Computed values

tetragonal PdAuIn4 (P4/mmm, #123)
functional: HSEsol
calculated band gap: 0.00 eV

orthorhombic InGa2AlP4 (Amm2, #38)
functional: DD-r²SCANH
calculated band gap: 2.00 eV

Ti2Mo (Fmmm)
functional: HISS
calculated band gap: 0.00 eV

orthorhombic KTlS3 (Cmc21, #36), +3.38% [001]/[010] shear strain
functional: DFT-r2SCAN
calculated band gap: 1.15 eV

cubic NbMn (Pm-3m, #221)
functional: DFT-HSE06
calculated band gap: 0.00 eV

tetragonal BaCaMg2 (P4/mmm, #123), in the BaSrMg2 lattice
functional: DFT-HSE06
calculated band gap: 0.00 eV

rhombohedral Bi4SeTe5 (R-3m, #166), ε_[1-100] = +1.6%, uniaxial
functional: DFT-HSE06
calculated band gap: 0.63 eV

orthorhombic HgZnS2 (Pmc21, #26)
functional: DFT-HSE06
calculated band gap: 1.64 eV

rhombohedral As4Se3 (R-3m, #166), ε_[1-100] = +1.5%, uniaxial
functional: DFT (LDA)
calculated band gap: 0.00 eV

cubic TiAgAl2 (Fm-3m, #225)
functional: PBEsol+DMFT
calculated band gap: 0.00 eV

cubic Yb6LuScO2 (Fm-3m, #225)
functional: DFT-PBEsol
calculated band gap: 0.00 eV

MgRuSn (Pmmm)
functional: DFT-HSE06
calculated band gap: 0.00 eV